Computed values

Within r2SCAN+rVV10, the reaction Ru(cymene)(chd) → Ru(cymene)* + chd* (Ru(cymene)(chd) = (1,3-cyclohexadiene)(p-cymene)ruthenium) at a full inhibitor layer of butanethiol (bound by BuSH → C4H9S* + ½ H2; 5.6 per nm²) on clean (100)-oriented TiN surface (1.78 nm² cell) (remark: not checked against measurements; a structure isn't fully relaxed; a surface atom is drawn up, over an unknown barrier; its electronic state is in doubt; the inhibitors move aside, over an unknown barrier; the reference layer relaxed to a lower form; the top may be a constrained point on the way into the layer) is found to have a ΔETS (vs. separated reactants) of 8.13 eV.

An inhibitor layer of 1-octanethiol (bound by OctSH + OH* → C8H17S* + H2O) on a-HfO2 slab with 6.7 surface OH per nm² (1.19 nm² cell) was studied in r2SCAN+rVV10 (remark: this method missed its lab check on layers' densities and losses; one patch of a glass that a learned potential made; the full layer is unfavourable at 200 °C and 100 Pa), where its saturation density of molecules, until sites are exhausted or further molecules bind over 0.7 eV more weakly than the first equals 4.2 molecules per nm².

Within rev-vdW-DF2//r2SCAN+rVV10, AlCl3 adsorbed on a full inhibitor layer of aniline (bound by aniline → C6H6N* + ½ H2; 2.7 per nm²), less one molecule per cell, on bare W(110) slab (1.48 nm² cell) (remark: not checked against measurements) is found to have an adsorption energy for molecular (undissociated) adsorption, negative if favourable of -3.07 eV.

The reaction [C4H12NSi]* + RuCpEt(CO)2 → [C4H12NSi]Ru(C5H5)Et(CO)* + CO (RuCpEt(CO)2 = dicarbonyl(cyclopentadienyl)(ethyl)ruthenium) at a full inhibitor layer of bis(dimethylamino)dimethylsilane (bound by SiMe2(NMe2)2 + H* → SiC4H12N* + C2H7N; 2.1 per nm²) on amorphous SiO2 with 4.1 OH per nm² (1.45 nm² cell) was studied in HSE06-D3(BJ)//r2SCAN+rVV10 (remark: not checked against measurements; one patch of a glass that a learned potential made; the slab has a lower form), where its final-state energy with products adsorbed, relative to reactants at infinite separation equals 0.90 eV and its reaction energy from the separated reactants to the separated products equals 1.09 eV.